DFT results

Task: estimate the BEEF-vdW + harmonic transition-state theory on rescaled rev-vdW-DF2 geometries and vibrations result for outward migration of hydrogen at Pt(111) (most weakly bound H of a 10.6 atoms/nm² adlayer (5 per cell), others left on the surface, from its most stable site ≤2.15 Å deep to the most stable surface site, no tunneling) (remark: not checked against measurements).
Answer: log10 of the rate constant in s⁻¹ (200 °C) 11.6, log10 of the rate constant in s⁻¹ (300 °C) 11.9 and log10 of the rate constant in s⁻¹ (400 °C) 12.1

Task: estimate the r2SCAN+rVV10 + harmonic transition-state theory on rescaled rev-vdW-DF2 geometries and vibrations result for F diffusion toward the bulk at the Al-terminated NiAl(100) surface (F coverage 4.5 nm⁻² (3 per cell), least strongly bound atom, lowest-energy subsurface site at depth ≤ 2.15 Å → lowest-energy site at depth 2.15–4.3 Å, others stay on the surface) (remark: not checked against measurements; metastable, as a structure with another adatom moved lies lower).
Answer: log10 of the rate constant in s⁻¹ (200 °C) 0.3, log10 of the rate constant in s⁻¹ (300 °C) 2.5 and log10 of the rate constant in s⁻¹ (400 °C) 4.0

Task: estimate the transition-state theory on r2SCAN+rVV10 result for the reaction Al-O + H2 → Al-H + H-O of one molecule with one Al-O bond in amorphous Al2SiO5 (at one 1.92 Å bond picked for a low transition state, with the attacked Al bonded to 5 O, and the leaving O to 3 Al at angles of 124° and 127° to the bond) (remark: not checked against measurements; a learned potential made the glass; the search is unsure in glasses with a metal; no tunnelling or back reaction).
Answer: log10 of the rate constant in s⁻¹ (once the molecule is beside the bond, 400 °C) 5.2, log10 of the rate per bond in s⁻¹ (in equilibrium with the gas at 1 bar, 400 °C) 0.9, log10 of the rate constant in s⁻¹ (once the molecule is beside the bond, 900 °C) 7.8 and log10 of the rate per bond in s⁻¹ (in equilibrium with the gas at 1 bar, 900 °C) 3.2

Task: estimate the RPBE + harmonic transition-state theory on rescaled rev-vdW-DF2 geometries and vibrations result for near-surface outward diffusion of atomic N in the Al-terminated RuAl(100) slab (most weakly bound atom of a 5.6 atoms/nm² N adlayer (4 per cell), the rest remaining adsorbed, from its most stable site at a depth of 2.15–4.3 Å to its most stable subsurface site within 2.15 Å of the surface) (remark: not checked against measurements).
Answer: log10 of the rate constant in s⁻¹ (200 °C) -4.4, log10 of the rate constant in s⁻¹ (300 °C) -1.4 and log10 of the rate constant in s⁻¹ (400 °C) 0.8